Simulation summary

DFT (r2SCAN) predicts that Mgᵢ in zinc-blende GaSb (charge +2) has an interatomic separation r(Mg-Ga) for the 4 Ga atoms closest to Mg of 2.80 angstrom, a Mg–Ga stretching force constant for the 4 nearest Ga neighbors of 2.2 eV/Å², an interatomic separation r(Mg-Sb) for the 6 Sb atoms closest to Mg of 3.10 angstrom and a Mg–Sb stretching force constant for the 6 nearest Sb neighbors of 1.1 eV/Å².